DFT results

At the rev-vdW-DF2 level, cyclic CCH(O)CHCH₂CHCH adsorbed on the Ir(211) surface shows a net Bader charge of the adsorbate of -0.72 e, a ΔΦ_ads at an area of 1.09 nm² per adsorbate of -0.78 eV and a top harmonic vibrational frequency of the adsorbed species of 3039 1/cm.
At the rev-vdW-DF2//r2SCAN+rVV10 level, the reaction O-H* + HfCl4 → O-HfCl3* + HCl at a full inhibitor layer of acetic acid (bound by AcOH + OH* → C2H3O2* + H2O; 3.8 per nm²), less one molecule per cell, on Ru(0001) surface covered by disordered RuO₂ with 3.8 OH/nm² (Ru native-oxide model) (simulation cell cross-section 1.57 nm²) (remark: not checked against measurements; its electronic state is in doubt; one patch of a glass that a learned potential made; other bonds change too; the reference layer relaxed to a lower form) shows a reaction energy including product desorption, relative to the separated reactants of -1.00 eV.
According to CCSD(T)//ωB97X-D3(BJ), gaseous GeHFCl2 (name: dichlorofluorogermane) (remark: not checked against measurements) has an adiabatic ionisation energy of 11.53 eV, an EA_adiab of 1.14 eV and an anion VDE of 3.18 eV.
According to hybrid DFT (HSE06), interstitial H in amorphous In-Ga oxide (In:Ga = 1:2) (Fermi level at the conduction band minimum, against ½H2) (remark: a learned potential made the glass; the activation energy is too high, to judge by measurements) has a standard deviation over samples of the lowest formation energy plus long-range migration barrier, charge +1 of 0.10 eV.
At the DD-PBE0 level, one added water molecule (whole or as two hydroxyls) in amorphous In-Zn oxide (In:Zn = 1:2) (mean over sites beside voids, Fermi level at the conduction band minimum, against water vapour) (remark: a learned potential made the glass; not checked against measurements, and a related check on crystals missed; without dispersion) shows a formation energy (charge 0, as two hydroxyls) of -0.85 eV and a formation energy (charge 0, as a whole molecule) of -0.17 eV.
According to HSE06 + Boltzmann transport with a constant relaxation time, Pt13In9 (C2/m) (r2SCAN structure, axes b < c < a) (remark: the same calculation in r2SCAN missed its lab check on Hall coefficients for a constant mean free path; the mean Hall coefficient's sign depends on the scattering that is assumed) has a directionally averaged low-field Hall coefficient R0 at T = 295 K of 0.390 ×10⁻¹⁰ m³/C.
At the transition-state theory on optB88-vdW//r2SCAN+rVV10 level, H2 adsorbed on a-Al₂O₃ (7.2 OH/nm²) after the reaction O-H* + Mo(NtBu)2(NMe2)2 → O-Mo(NtBu)2(NMe2)* + HNMe2 (simulation cell cross-section 2.22 nm²) (remark: not checked against measurements; one patch of a glass that a learned potential made; the precursor's own reaction is doubtful; the slab has a lower form) shows a lg(k_des/s⁻¹), molecular desorption, T = 150 °C of 12.9, a lg(k_des/s⁻¹), molecular desorption, T = 250 °C of 13.0, a lg(k_des/s⁻¹), molecular desorption, T = 350 °C of 13.0 and a lg(k_des/s⁻¹), molecular desorption, T = 450 °C of 12.9.
According to transition-state theory on rev-vdW-DF2//r2SCAN+rVV10, pentakis(dimethylamido)tantalum adsorbed on a full inhibitor layer of acetylacetone (enol) (bound by Hacac → C5H7O2* + ½ H2; 2.7 per nm²), less one molecule per cell, on clean Cu(111) surface (supercell area 1.48 nm², p_gas = 10 Pa) (remark: not checked against measurements; with estimated vibrations) has a log10(θ) at adsorption-desorption equilibrium for the intact molecule, 250 °C, reactions ignored of -8.9.